Simulation summary

We ran N12 on Hg2S4SnZn in P-42m (remark: doubtful: the cell and its end members may not have kept one structure) and found that its mixing enthalpy with respect to P-43m SnHg3S4 and P-43m SnZn3S4 is -2.930 meV per atom.